Pb4ZnS3Se2 (space group I4mm) by MACE-MPA-0 (machine-learned potential) (remark: without LO-TO splitting) → highest phonon wavenumber at q = 0 (without LO–TO splitting) 248 cm⁻¹
211 MAX phase vanadium aluminium carbide, -1% strain applied along the [11-20] axis by PBEsol (remark: without LO-TO splitting) → highest phonon wavenumber at q = 0 (without LO–TO splitting) 733 cm⁻¹
NbInTlNaTe4 (space group I222, no. 23) by PBEsol (remark: without LO-TO splitting) → highest phonon wavenumber at q = 0 (without LO–TO splitting) 259 cm⁻¹
In2Ga2PSb3 (space group Cm), at 6 GPa by PBEsol (remark: without LO-TO splitting) → highest phonon wavenumber at q = 0 (without LO–TO splitting) 374 cm⁻¹
H2Hg2O3 (space group P-3m1, no. 164) by r²SCAN+D3(BJ) (remark: without LO-TO splitting) → highest phonon wavenumber at q = 0 (without LO–TO splitting) 3748 cm⁻¹
oxygen (O) (space group Cmcm, no. 63) by r²SCAN+D3(BJ) (remark: without LO-TO splitting) → highest phonon wavenumber at q = 0 (without LO–TO splitting) 1606 cm⁻¹
BaCaBi2O4I2 (space group Amm2) by PBEsol (remark: without LO-TO splitting) → highest phonon wavenumber at q = 0 (without LO–TO splitting) 520 cm⁻¹
KHBr2 (space group R-3m, no. 166), -1.2% strain applied along the [1-100] axis by PBEsol (remark: without LO-TO splitting) → highest phonon wavenumber at q = 0 (without LO–TO splitting) 976 cm⁻¹
MgGeTe2 (space group R-3m, no. 166) by PBEsol (remark: without LO-TO splitting) → highest phonon wavenumber at q = 0 (without LO–TO splitting) 211 cm⁻¹
CoRhBaP2 (space group I-4m2, no. 119) by HSE06 (remark: without LO-TO splitting) → highest phonon wavenumber at q = 0 (without LO–TO splitting) 415 cm⁻¹
AlGaIn2As3P (space group Cm, no. 8) by r2SCAN (remark: without LO-TO splitting) → highest phonon wavenumber at q = 0 (without LO–TO splitting) 352 cm⁻¹
Hg2CdMgSe4 (space group I-42m, no. 121), +1.6% uniaxial deformation along [100], cell otherwise fixed by PBE0 (remark: without LO-TO splitting) → highest phonon wavenumber at q = 0 (without LO–TO splitting) 264 cm⁻¹
HgPb4STe4 (space group R3m, no. 160) by PBEsol (remark: without LO-TO splitting) → highest phonon wavenumber at q = 0 (without LO–TO splitting) 182 cm⁻¹
Ag2TlBiCl6 (space group R3), +1% biaxial strain in the (0001) plane by PBEsol (remark: without LO-TO splitting) → highest phonon wavenumber at q = 0 (without LO–TO splitting) 249 cm⁻¹
RhIrCa2N2 (space group Pmmm, no. 47), cell parameters taken from Sr2IrRhN2 by HSE06 (remark: without LO-TO splitting) → highest phonon wavenumber at q = 0 (without LO–TO splitting) 845 cm⁻¹
disilver carbonate (Ag2CO3) (space group P21/m, no. 11), under an applied pressure of 10 GPa by CAM-B3LYP (remark: without LO-TO splitting) → highest phonon wavenumber at q = 0 (without LO–TO splitting) 1630 cm⁻¹